Ruddlesden–Popper SnCs2I2Cl2 by r2SCAN+rVV10 → valence-band hole effective mass within the ab plane 0.18 m_0
Au7AgSr2 in P-4m2, No. 115 by r2SCAN meta-GGA → N(EF) with SOC 0.40 per eV per atom